Simulation summary

* amorphous HfO$_2$ bearing 6.7 fluorine atoms per square nanometer, reaction C4H9S* → C4H8 + S* + H* at a full inhibitor layer of butanethiol (bound by BuSH + F* → C4H9S* + HF; 4.2 per nm²), in-plane cell area 1.19 nm²: transition-state theory on ωB97M-V//r2SCAN+rVV10 (remark: r2SCAN+rVV10 missed its lab check on layers' densities and losses; one patch of a glass that a learned potential made; the slab has a lower form) activation energy of the forward reaction from the local Arrhenius slope at 250 °C 2.56 eV, log10 k$_{fwd}$ (k$_{fwd}$ in s⁻¹) at 250 °C -11.5, log10(k$_{rev}$/s⁻¹) at 250 °C -1.8, E$_a$,des of the gaseous product at 250 °C (Arrhenius) 0.50 eV, common logarithm of k$_{des}$ in s⁻¹ for the volatile product at 250 °C 11.4